Simulation summary

Calculations on the reaction Mo(MeCp)(CO)2(NO) → O* + C8H7MoNO2* (Mo(MeCp)(CO)2(NO) = dicarbonyl(methylcyclopentadienyl)(nitrosyl)molybdenum) at a full inhibitor layer of aniline (bound by aniline → C6H6N* + ½ H2; 4.5 per nm²) on clean (100) surface of TiN (1.78 nm² slab cell, gas phase at 10 Pa) with transition-state theory on rev-vdW-DF2//r²SCAN+rVV10 (remark: not checked against measurements; from a constrained structure, not a true saddle; with estimated vibrations) yield a log10 of the reaction probability per impingement at T = 250 °C of -42.0.